Calculations on the B_Si-C_O associate in alpha-quartz silicon(IV) oxide (charge 0, C1 symmetry, local vibrational mode: the 3rd highest of 3, in a phonon gap) with DFT (r2SCAN) (remark: its lab check passed, but had no case like this; may lie within the host's longitudinal optical band) yield a wave number within the harmonic approximation of 892 1/cm, a mode wavenumber in the harmonic approximation (defect B as B-10 rather than B-11) of 898 1/cm and a vibrational frequency in the harmonic approximation with the defect's C labelled as ¹³C rather than ¹²C of 891 1/cm.
Calculations on a C atom (bonded to 3 H and C) of intact adsorbed acetic acid on OH-terminated m-HfO2(-111) (terminal OH: 2.3 nm⁻², bridging OH: 2.3 nm⁻²) (coverage 0.76 × 10¹⁴ cm⁻²) with r²SCAN+rVV10 (remark: at best metastable, as a reacted form is lower) yield a d(C–H) of 1.09 Å, a bonded C–C distance of 1.49 Å and a perpendicular height above the outermost heavy atom of the adsorbate-free substrate of 2.1 Å.
With DFT (r2SCAN), we obtain for an H atom (neighbours Ga at 1.72 Å (which has 4 O), Ga at 1.85 Å (4 O); nearest O at 2.32 and 2.40 Å) at an O vacancy holding two H (charge +2; as one H on metal and a hydroxyl; the missing O was bonded to 4 Ga; nearest metals Ga at 1.8 Å, Ga at 2.0 Å, Ga at 2.2 Å, Ga at 2.2 Å and Ga at 3.3 Å) in amorphous In-Ga mixed oxide with a molar In-to-Ga ratio of 1:2 (remark: such values missed their lab check, which had only other elements; a learned potential made the glass) an electric quadrupole coupling constant C_Q of the ²H nucleus of -0.038 MHz and a ηQ of 0.60.
With r²SCAN+rVV10, we obtain for R3c LiNbO3 with a 180° domain wall on (10-10) (X wall, +1% biaxial strain perpendicular to the polar axis) a ⟨d(Li)⟩ in the domain interior of 2.152 Å, a ⟨d(Nb)⟩ in the domain interior of 2.006 Å, an average bond length of Li at the domain wall of 2.175 Å, an average bond length of Nb at the domain wall of 1.995 Å, an average Li bond length in the activated state for wall propagation of 2.161 Å and an average Nb bond length in the activated state for wall propagation of 1.994 Å.
With ωB97M-V//ωB97X-D3(BJ), we obtain for the gas-phase dissociation Ta(NtBu)(NEt2)⁻ → Ta(NtBu) + NEt2⁻ (remark: not checked against measurements) a ΔE of dissociation at 0 K of 3.70 eV.
With RPBE on r²SCAN+rVV10 geometries, we obtain for one Sr atom on free-standing monolayer h-BN with a single B vacancy whose 3 rim atoms are replaced by O (remark: not checked against measurements) a through-sheet diffusion barrier from where the atom lands of 3.59 eV.
Calculations on the perovskite phase of SrZrO3 ((001)-oriented film under +3% biaxial strain, Pnma phase, pseudocubic axes with a ≤ b, single domain, constant strain, T = 0 K) with DFT (PBEsol) (remark: not checked against measurements) yield a lowest eigenvalue of ε(0) of 33.5, an intermediate principal static dielectric constant of 63.9 and a static dielectric constant κ along the highest-permittivity principal axis of 108.
With rev-vdW-DF2//r²SCAN+rVV10, we obtain for the reaction [C4H9O3P]H* + MoF6 → [C4H9O3P]MoF5* + HF at a full inhibitor layer of butylphosphonic acid (bound by BuPO3H2 + OH* → PC4H10O3* + H2O; 5.4 per nm²), less one molecule per cell, on OH-terminated amorphous Al2O3 (7.2 OH nm⁻²) (slab cell with a surface area of 1.11 nm²) (remark: not checked against measurements; one patch of a glass that a learned potential made; the reference layer relaxed to a lower form; the slab has a lower form) a reaction energy from the separated reactants to the separated products of -0.38 eV.
Calculations on gaseous GaClBr2 (name: dibromochlorogallium) with PBE0-D3(BJ)//ωB97X-D3(BJ) yield an ionisation energy (vertical) of 10.68 eV.
With a collision-limit estimate on ωB97M-V//PBE0-D3(BJ), we obtain for the gas-phase reaction [Al(NH2)3]2 → 2 Al(NH2)3 (remark: not checked against measurements; a structure keeps a stray imaginary mode) a log10 of the upper-bound first-order rate constant (s⁻¹) in the high-pressure limit at 200 °C of -4.4, a log10 of the upper-bound first-order rate constant (s⁻¹) in the high-pressure limit at 300 °C of -0.4 and a log10 of the upper-bound first-order rate constant (s⁻¹) in the high-pressure limit at 400 °C of 2.5.
Calculations on a single Cu adatom on one-layer MoTe2 with DFT (PBEsol) (remark: the same calculation in r2SCAN+rVV10 missed its lab check on barriers) yield a ΔE_hop, easy direction of 0.333 eV.
With optB88-vdW//rev-vdW-DF2, we obtain for H loss from CH3CCHCCH3* to give CH3CCHCCH2* and H* on the Al-terminated (001) facet of θ-CuAl2 already covered by 10.9 O adatoms per nm² (lateral cell area: 1.46 nm²) (remark: the same calculation in rev-vdW-DF2 missed its lab check on clean surfaces' barriers; the layer has a lower arrangement that the search missed; the barrier may be too high, as the path starts above the reactants' lowest state; the surface itself rearranges; the layer rearranges into a higher form than its reference, and a lower one may exist; may include a further rebuilding of the surface) a coverage-induced shift of the transition-state energy from its clean-surface value, both relative to the gas phase of 1.25 eV.